DFT results

Task: estimate the GGA-PBEsol result for tetragonal Fe6PtNi (space group P4/mmm).
Answer: lattice parameter a 3.896 Å, lattice parameter c 6.214 Å, crystallographic density D_x 10.37 g/cc and mean NN distance 2.468 Å

Task: estimate the GGA-PBE result for tetragonal Ba2Mn2Sb3Bi (space group I4mm) (-1.5% isotropic strain within the (001) plane).
Answer: lattice parameter a 4.424 Å, lattice parameter c 25.15 Å, crystallographic density D_x 6.468 g/cc, mean NN distance 3.051 Å, smallest first-neighbour distance of antimony 2.730 Å and d_max from Sb to its first coordination shell 3.584 Å

Task: estimate the GGA-PBEsol result for monoclinic Cd4Hg4S7Se (space group Pm) (+0.5% isotropic strain within the (001) plane).
Answer: lattice parameter a 6.829 Å, unit cell dimension b 4.191 Å, lattice parameter c 14.35 Å, crystallographic density D_x 6.291 g/cc, mean NN distance 2.543 Å and smallest first-neighbour distance of mercury 2.537 Å

Task: estimate the GGA-PBE result for rhombohedral Ca2LaFeO6 (space group R-3) (-3.6% isotropic strain within the (0001) plane).
Answer: lattice parameter a 5.658 Å, lattice parameter c 13.98 Å, crystallographic density D_x 4.766 g/cc, mean NN distance 1.994 Å, smallest first-neighbour distance of iron 1.864 Å and d_max from Fe to its first coordination shell 1.864 Å

Task: estimate the GGA-PBEsol result for PbPtCo2O4 (space group P2/m).
Answer: lattice parameter a 4.929 Å, unit cell dimension b 2.916 Å, lattice parameter c 6.482 Å, crystallographic density D_x 10.75 g/cc, mean NN distance 1.966 Å and β angle of the conventional unit cell 104.4 degrees

Task: estimate the GGA-PBE result for monoclinic InGaAlP3 (space group Cm).
Answer: lattice parameter a 13.25 Å, unit cell dimension b 3.991 Å, lattice parameter c 5.658 Å, crystallographic density D_x 3.737 g/cc, mean NN distance 2.409 Å and β angle of the conventional unit cell 115.3 degrees

Task: estimate the r²SCAN result for PbFCl-type zirconium oxysulfide (-3.6% isotropic strain within the (110) plane).
Answer: lattice parameter a 3.590 Å, lattice parameter c 6.147 Å, crystallographic density D_x 5.851 g/cc, mean NN distance 2.326 Å, smallest first-neighbour distance of sulfur 2.642 Å and d_max from S to its first coordination shell 3.054 Å
Experiment gives unstrained ZrOS (phase not stated) a density of 4.87 g/cm³.

Task: estimate the GGA-PBEsol result for rhombohedral CdPbSSe (space group R3m) (+0.8% isotropic strain within the (0001) plane).
Answer: lattice parameter a 4.100 Å, lattice parameter c 19.71 Å, crystallographic density D_x 7.476 g/cc, mean NN distance 2.817 Å, smallest first-neighbour distance of selenium 2.837 Å and d_max from Se to its first coordination shell 3.009 Å

Task: estimate the r2SCAN+D3(BJ) result for trigonal HfSnSSe3 (space group P3m1) (+1% isotropic strain within the (0001) plane).
Answer: lattice parameter a 3.781 Å, lattice parameter c 12.20 Å, crystallographic density D_x 6.225 g/cc, mean NN distance 2.654 Å, smallest first-neighbour distance of hafnium 2.669 Å and d_max from Hf to its first coordination shell 2.672 Å

Q: What does rev-vdW-DF2 give for trigonal TiPtSe4 (space group P-3m1)?
A: The lattice parameter a is 3.659 Å, the lattice parameter c is 11.13 Å, the crystallographic density D_x is 7.194 g/cc and the mean NN distance is 2.549 Å.

Q: What does GGA-PBEsol give for a two-dimensional crystal of cobalt iodide?
A: The lattice parameter a is 3.785 Å, the mean NN distance is 2.608 Å and the z_max − z_min of the atomic positions is 2.847 Å.

Q: What does GGA-PBEsol give for monoclinic In2GaAlS6 (space group Cm)?
A: The lattice parameter a is 13.03 Å, the unit cell dimension b is 3.657 Å, the lattice parameter c is 10.00 Å, the crystallographic density D_x is 3.951 g/cc, the mean NN distance is 2.390 Å and the β angle of the conventional unit cell is 113.8 degrees.

Task: estimate the GGA-PBEsol result for monoclinic Mg2SnGeO6 (space group Cm) (-1.5% isotropic strain within the (100) plane).
Answer: lattice parameter a 12.97 Å, unit cell dimension b 3.101 Å, lattice parameter c 5.905 Å, crystallographic density D_x 4.786 g/cc, mean NN distance 1.865 Å and smallest first-neighbour distance of germanium 1.713 Å

Q: What does GGA-PBEsol give for cubic strontium hydride fluoride (space group F-43m)?
A: The lattice parameter a is 5.772 Å, the crystallographic density D_x is 3.718 g/cc and the mean NN distance is 2.499 Å.

Q: What does PBE+U give for tetragonal Hg2Cr3O8 (space group P4bm)?
A: The lattice parameter a is 8.741 Å and the lattice parameter c is 7.805 Å.

Q: What does r²SCAN give for hexagonal ordered Si0.5Ge0.5 (space group P-6m2)?
A: The lattice parameter a is 3.906 Å, the lattice parameter c is 6.453 Å, the crystallographic density D_x is 3.922 g/cc and the mean NN distance is 2.381 Å.